Simulation summary

| crystal | method | result |
|---|---|---|
| H\|Ge1Si1\|Cl at −1.5% strain with 17×10¹² holes per cm² | r2SCAN | Stark shift of E_g 43 meV; capacitance-equivalent oxide thickness 1.68 nm |
| CH3\|Si6\|H at −3% strain with 11×10¹² electrons per cm² | LDA (charged gate) | Stark shift of E_g -52 meV; V_gate 2.28 V; capacitance-equivalent oxide thickness 1.72 nm |
| CN/Ge2/H slab with a sheet electron concentration of 1.5 × 10^13 cm^-2 | LDA (rigid bands) | Stark shift of E_g 12 meV |